Computed values

We ran HSE03 on tetragonal zirconium titanium oxide ZrTiO4(100) surface (space group #119) (7.8 Å slab) and found that its E_vac − E_VBM is 7.64 eV. We ran DFT (LDA) on a nanosheet of monoclinic Bi1 S3 Sb1 (space group #12) (2L) and found that its E_vac − E_VBM is 5.71 eV. When a nanosheet of hexagonal hafnium selenide HfSe2 (space group #194) (1-layer slab) is calculated with DFT-r2SCAN, the E_vac − E_VBM is 6.68 eV. We ran PBE0@PBE on monoclinic Ge1 N2 O1 Si1(100) surface (space group #4) (4.8 Å slab) and found that its E_vac − E_VBM is 8.23 eV. When monoclinic magnesium cadmium zinc oxide MgCdZnO3(010) surface (space group #8) (10.0 Å slab) is calculated with r2SCAN+D3(BJ), the E_vac − E_VBM is 5.88 eV. We ran DFT-PBE on orthorhombic magnesium zinc oxide MgZnO2(100) surface (space group #31) (8.3 Å slab) and found that its E_vac − E_VBM is 5.74 eV. When theta-Al2O3(100) surface (5.8 Å slab) is calculated with HSE06@PBE, the E_vac − E_VBM is 8.37 eV. When rhombohedral Br1 Cl1 K2(11-20) surface (space group #166) (6.6 Å slab) is calculated with DFT-PBE, the E_vac − E_VBM is 5.40 eV. We ran DFT (LDA) on a nanosheet of α-SnO (space group #129) (4L) and found that its E_vac − E_VBM is 4.49 eV. In the lab, SnO (P4/nmm) shows an ionisation energy of 4.65 eV (film, p-type, measured in air, photoelectron spectroscopy in air). When a nanosheet of Br1 Ge1 I1 is calculated with DFT-PBE, the E_vac − E_VBM is 5.87 eV. We ran DFT-PBEsol on the (010) surface of Ga3PSb2 (space group Imm2) (6.3 Å film) and found that its E_vac − E_VBM is 4.90 eV. We ran DFT (LDA) on monoclinic Al5 As3 In1 P3(010) surface (space group #8) (12.0 Å slab) and found that its E_vac − E_VBM is 5.47 eV. We ran DFT-HSE06 on 9R-ZnS(11-20) surface (space group #160) (5.8 Å slab) and found that its E_vac − E_VBM is 6.90 eV. Measurements on ZnS (phase not stated) find an ionisation energy of 7.5 eV (photothreshold). We ran r2SCAN+D3(BJ) on the (11-20) surface of GaAlN2 (space group P3m1) (4.8 Å film) and found that its E_vac − E_VBM is 5.67 eV. When orthorhombic scandium tin oxide Sc2SnO5(001) surface (space group #63) (15.7 Å slab) is calculated with DFT (LDA), the E_vac − E_VBM is 5.61 eV. When a (110) thin film of zinc oxide ZnO (with a thickness of about 10 Å) is calculated with DFT-PBE, the E_vac − E_VBM is 5.99 eV. When orthorhombic Ag5 Br2 Cl3(100) surface (space group #71) (5.9 Å slab) is calculated with DFT (LDA), the E_vac − E_VBM is 5.65 eV. We ran optB88-vdW on a neutral V_Te center (next to 3 Sb) in a sheet of In1 Sb1 Se1 Te2 (supercell of 35 atoms) (remark: doubtful) and found that its E_vac − E_VBM is 4.66 eV. We ran r2SCAN+D3(BJ) on a sheet of In2TeSe (space group Cm) (2 layers) (remark: doubtful) and found that its E_vac − E_VBM is 5.63 eV. When orthorhombic Ge1 O4 Sn1(010) surface (space group #65) (6.6 Å slab) is calculated with DFT (LDA), the E_vac − E_VBM is 8.01 eV. When 3C-SiC(110) surface (H-terminated 9.3 Å slab) is calculated with HSE06@PBE, the E_vac − E_VBM is 5.69 eV. When a sheet of 1T-PtSe2 (space group P-3m1) (2 layers) is calculated with DFT-PBE, the E_vac − E_VBM is 4.72 eV. We ran DFT-r2SCAN on tetragonal Li1 Sb1 Te2(100) surface (space group #113) (7.3 Å slab) and found that its E_vac − E_VBM is 5.18 eV. When NaCl-type BaS(110) surface (13.7 Å slab) is calculated with BLYP+D3(BJ), the E_vac − E_VBM is 3.10 eV. In experiments on BaS (cubic, Fm-3m), the ionisation energy is 4.9 eV (298 K, photoelectric threshold). When a nanosheet of rhombohedral CrBr3 (2L) is calculated with LAK, the E_vac − E_VBM is 7.09 eV. When trigonal copper indium scandium oxide Cu2InScO4(11-20) surface (space group #164) (6.5 Å slab) is calculated with DFT-PBEsol, the E_vac − E_VBM is 4.58 eV. When trigonal potassium thallium bromide KTlBr2(11-20) surface (space group #164) (4.5 Å slab) is calculated with DFT-PBEsol, the E_vac − E_VBM is 5.59 eV. We ran WC on a neutral V_Se center (6-fold site) in a sheet of Sb2 Se2 Te1 (biaxial strain ε_∥ = -1.5%, cell size 35 atoms) (remark: doubtful) and found that its E_vac − E_VBM is 4.97 eV. We ran DFT-PBE on the (11-20) surface of Al2CTe (space group R3m) (7.3 Å film) and found that its E_vac − E_VBM is 4.69 eV. We ran DFT (LDA) on rhombohedral scandium mercury gallium oxide ScHgGaO4(11-20) surface (space group #160) (6.7 Å slab) and found that its E_vac − E_VBM is 6.65 eV. When monoclinic gallium indium aluminum nitride GaInAlN3(100) surface (space group #12) (7.5 Å slab) is calculated with DFT-r2SCAN, the E_vac − E_VBM is 6.52 eV. We ran PBE0@PBE on tetragonal cadmium mercury telluride Cd4HgTe5(100) surface (space group #82) (20.5 Å slab) and found that its E_vac − E_VBM is 5.93 eV.